Computed values

HISS+SOC predicts that AgHg2GaS4 (space group I-42m) has a lowest Γ-point phonon frequency excluding acoustic modes (imaginary reported as negative) of 33.39 cm⁻¹.